DFT results

Formula; Case; Theory; Remark; Net spin on the atom (in its Voronoi cell) [electrons]
monoclinic HfO2; Ti_Hf-N_i, charge 0, spin 1/2, about C1 symmetry, nucleus: Hf with 7 O at 2.05 to 2.54 Å and 1 N at 2.45 Å, 2.45 Å from the atom with the most spin; DD-PBE0 on HSE06 geometries; this charge is never the stable one; 0.017
4H-SiC; F_C-Ga_Si, 4H polytype, charge +1, spin 1/2, on the hexagonal site of Si and the quasi-cubic site of C, about C1 symmetry, nucleus: Si with 4 C at 1.87 to 1.90 Å, 2.92 Å from the atom with the most spin; DD-PBE0 on HSE06 geometries; this charge is never the stable one; 0.023